Simulation summary

O/GaAs(110) with 13.3 O atoms nm⁻² adsorbed on the originally clean surface, removal of one surface atom as GaO(g), cell area 1.35 nm²
functional: HSE06//r2SCAN+rVV10
remark: not checked against measurements; a rebuilt layer, which a real surface needn't reach; an upper bound
lowest removal energy found among the sites, with any ligands supplied by the surface: 5.42 eV

initially bare GaN(10-10) surface at HBr coverage of 9.1 nm⁻², removal of one surface atom as GaBr3(g), cell area 0.99 nm²
functional: HSE06//r2SCAN+rVV10
remark: not checked against measurements; a rebuilt layer, which a real surface needn't reach; an upper bound
lowest removal energy found among the sites, with any ligands supplied by the surface: 0.11 eV

F/Au(100) with 23.8 F atoms nm⁻² adsorbed on the originally clean surface, removal of one surface atom as AuF(g), cell area 1.34 nm²
functional: r2SCAN+rVV10
remark: not checked against measurements; a rebuilt layer, which a real surface needn't reach; an upper bound
lowest removal energy found among the sites, with any ligands supplied by the surface: 3.36 eV

AlN(0001) with every outermost Al singly capped (OH:H2O = 3:1), after adsorptive uptake of 1.0 HF nm⁻², removal of one surface atom as NH3(g), cell area 1.00 nm²
functional: rev-vdW-DF2//r2SCAN+rVV10
remark: not checked against measurements; a rebuilt layer, which a real surface needn't reach; an upper bound; the polar slab has an unscreened field; the starting surface has a lower form
lowest removal energy found among the sites, with any ligands supplied by the surface: 1.00 eV

H-adsorbed β-Si3N4(10-10) (4.5 atoms/nm² added to the pristine surface), removal of one surface atom as NH3(g), cell area 1.32 nm²
functional: RPBE//r2SCAN+rVV10
remark: not checked against measurements; a rebuilt layer, which a real surface needn't reach; an upper bound
lowest removal energy found among the sites, with any ligands supplied by the surface: 4.09 eV

rearranged form of bare C54-TiSi2(001), after adsorbing 5.1 Br per nm², removal of one surface atom as TiBr(g), cell area 1.57 nm²
functional: rev-vdW-DF2//r2SCAN+rVV10
remark: not checked against measurements; a rebuilt layer, which a real surface needn't reach; an upper bound
lowest removal energy found among the sites, with any ligands supplied by the surface: 6.27 eV

(11-20) face of 4H-SiC, initially bare, after uptake of 11.2 F per square nanometre, removal of one surface atom as SiF4(g), cell area 1.07 nm²
functional: r2SCAN+rVV10
remark: not checked against measurements; a rebuilt layer, which a real surface needn't reach; an upper bound
lowest removal energy found among the sites, with any ligands supplied by the surface: 3.33 eV

initially bare diamond(100), with symmetric dimers (2×1), after adsorbing 4.0 HF per nm², removal of one surface atom as CF(g), cell area 1.01 nm²
functional: HSE06//r2SCAN+rVV10
remark: not checked against measurements; an upper bound; r2SCAN+rVV10's magnetism here may be an artefact
lowest removal energy found among the sites, with any ligands supplied by the surface: 8.77 eV

(100) surface of Si0.5Ge0.5, reconstructed p(2×2) with buckled dimers and initially bare, after adsorbing 9.8 Cl per square nanometre, removal of one surface atom as SiCl4(g), cell area 1.23 nm²
functional: RPBE//r2SCAN+rVV10
remark: not checked against measurements; a rebuilt layer, which a real surface needn't reach; an upper bound; one random arrangement of the alloy
lowest removal energy found among the sites, with any ligands supplied by the surface: -0.33 eV

F/Pd(111) with 15.3 F atoms nm⁻² adsorbed on the originally clean surface, removal of one surface atom as Pd(g), cell area 0.79 nm²
functional: r2SCAN+rVV10
remark: not checked against measurements; a rebuilt layer, which a real surface needn't reach; an upper bound; its electronic state is in doubt; r2SCAN+rVV10's magnetism here may be an artefact
lowest removal energy found among the sites, with any ligands supplied by the surface: 4.69 eV

Br/Nb(110) with 4.3 Br atoms nm⁻² adsorbed on the originally clean surface, removal of one surface atom as NbBr3(g), cell area 0.92 nm²
functional: r2SCAN+rVV10
remark: not checked against measurements; an upper bound
lowest removal energy found among the sites, with any ligands supplied by the surface: 9.40 eV

structurally rearranged OH-functionalized amorphous SiO2 that has adsorbed 4.1 HF molecules per square nanometer, removal of one surface atom as H2O(g), cell area 1.45 nm²
functional: rev-vdW-DF2//r2SCAN+rVV10
remark: not checked against measurements; a rebuilt layer, which a real surface needn't reach; an upper bound; one patch of a glass that a learned potential made
lowest removal energy found among the sites, with any ligands supplied by the surface: 0.80 eV

initially bare W(110), after adsorbing 14.2 S per nm², removal of one surface atom as WS3(g), 0.85 nm² cell
functional: rev-vdW-DF2//r2SCAN+rVV10
remark: not checked against measurements; a rebuilt layer, which a real surface needn't reach; an upper bound
lowest removal energy found among the sites, with any ligands supplied by the surface: 2.26 eV

O/Ir(111) with 23.6 O atoms nm⁻² adsorbed on the originally clean surface, removal of one surface atom as Ir(g), cell area 0.76 nm²
functional: r2SCAN+rVV10
remark: not checked against measurements; a rebuilt layer, which a real surface needn't reach; an upper bound; r2SCAN+rVV10's magnetism here may be an artefact
lowest removal energy found among the sites, with any ligands supplied by the surface: 8.10 eV

H-terminated Ge(111) (one H per top Ge) with 1.6 O per nm² adsorbed, removal of one surface atom as GeO(g), cell area 1.25 nm²
functional: HSE06//r2SCAN+rVV10
remark: not checked against measurements; an upper bound
lowest removal energy found among the sites, with any ligands supplied by the surface: 4.23 eV

fluorinated hexagonal La2O3(0001) with F in a reconstructed form, loaded with 3.3 HF molecules per nm², removal of one surface atom as H2O(g), cell area 1.20 nm²
functional: RPBE//r2SCAN+rVV10
remark: not checked against measurements; a rebuilt layer, which a real surface needn't reach; an upper bound
lowest removal energy found among the sites, with any ligands supplied by the surface: 0.62 eV

initially clean wurtzite ZnO(10-10) surface after adsorption of 4.5 H atoms per nm², removal of one surface atom as H2O(g), cell area 1.34 nm²
functional: HSE06//r2SCAN+rVV10
remark: not checked against measurements; an upper bound
lowest removal energy found among the sites, with any ligands supplied by the surface: 0.99 eV

OH-terminated Si(111) (one OH per top Si) with 7.8 OH per nm² replaced by Cl, removal of one surface atom as SiCl2(g), cell area 1.15 nm²
functional: HSE06//r2SCAN+rVV10
remark: not checked against measurements; an upper bound
lowest removal energy found among the sites, with any ligands supplied by the surface: 5.54 eV

fluorinated monoclinic HfO2(001), with 7.6 bridging F per nm², after adsorbing 7.6 HF per nm², removal of one surface atom as HfF4(g), 1.05 nm² cell
functional: rev-vdW-DF2//r2SCAN+rVV10
remark: not checked against measurements; a rebuilt layer, which a real surface needn't reach; an upper bound; the starting surface has a lower form
lowest removal energy found among the sites, with any ligands supplied by the surface: 3.89 eV

initially bare (1-102) surface of α-Al2O3 after O → 2 F exchange at 4.1 O sites per nm², removal of one surface atom as AlF3(g), cell area 1.22 nm²
functional: r2SCAN+rVV10
remark: not checked against measurements; a rebuilt layer, which a real surface needn't reach; an upper bound
lowest removal energy found among the sites, with any ligands supplied by the surface: 4.66 eV

initially bare InP(110), after adsorbing 1.4 N per nm², removal of one surface atom as In(g), 1.47 nm² cell
functional: HSE06//r2SCAN+rVV10
remark: not checked against measurements; a rebuilt layer, which a real surface needn't reach; an upper bound; this coverage is unstable against its neighbours, or a lower structure was missed
lowest removal energy found among the sites, with any ligands supplied by the surface: 2.76 eV

HF-treated TiO2 anatase (001) (bare before treatment, 5.5 HF/nm² adsorbed), removal of one surface atom as TiF4(g), cell area 1.28 nm²
functional: HSE06//r2SCAN+rVV10
remark: not checked against measurements; a rebuilt layer, which a real surface needn't reach; an upper bound; the starting surface has a lower form
lowest removal energy found among the sites, with any ligands supplied by the surface: 2.08 eV

fluorinated MgO(111), with 13.1 bridging F per nm², after adsorbing 6.6 HF per nm², removal of one surface atom as H2O(g), 0.92 nm² cell
functional: HSE06//r2SCAN+rVV10
remark: not checked against measurements; a rebuilt layer, which a real surface needn't reach; an upper bound
lowest removal energy found among the sites, with any ligands supplied by the surface: 0.98 eV

initially bare ZrN(100), after adsorbing 7.2 O per nm², removal of one surface atom as NO(g), 0.84 nm² cell
functional: rev-vdW-DF2//r2SCAN+rVV10
remark: not checked against measurements; a rebuilt layer, which a real surface needn't reach; an upper bound; the slab may be too thin
lowest removal energy found among the sites, with any ligands supplied by the surface: 8.04 eV